First-principles data

Cu3VTe2Se2(110) [Cmm2] | DFT-r2SCAN (remark: may be polar) | surface energy: 0.55 J/m²
Ba7MgW8N24 [P1] | DFT-HSE06 | total magnetic moment per atom: 0.00 μB per atom